First-principles data

Formula	Case	Method	Remark	Thermodynamic charge-state transition energy (0/-1) from the valence band top of In0.5Ga0.5As [eV]	Thermodynamic charge-state transition energy (-1/-2) from the valence band top of In0.5Ga0.5As [eV]
interstitial O near the Al2O3–In0.5Ga0.5As(001) interface (As-terminated In0.5Ga0.5As)	3.1 Å into the In0.5Ga0.5As from interface 1, the upper As-terminated (001) face of In0.5Ga0.5As against Al2O3, bonded to 1 As + 1 Ga at charge 0, bonded to 1 Al + 1 Ga at charge -2	TASK	one site in one model; a metastable level in HSE06; not converged with the cell's size; its depth differs with its charge; the same calculation in HSE06 missed its lab check	0.30	0.65